Formula & Space group & System & Theory & Result \\
\hline
As1 Ba1 Ca2 P1 & P4mm & +1.6% biaxial strain in the (100) plane & DFT (PBE) & E_strain 3.244 meV/atom; average in-plane stress (tensile positive) 0.903 GPa \\
Cd1 K1 N2 Y1 & P-4m2 & - & DFT (PBEsol) & cell volume per atom 21.8 A^3/atom \\
WReS4 & - & sheet, +1% uniaxial strain in its plane, at right angles to a shortest lattice vector & DFT (r2SCAN) & electronic density of states near the Fermi level (within about 0.2 eV) 0.419 states/eV per atom \\
O4 Ti1 V1 & - & 2D sheet, -1.5% uniaxial strain in its plane, at right angles to a shortest lattice vector & DFT (PBEsol) & net magnetization 0.17 μB per atom \\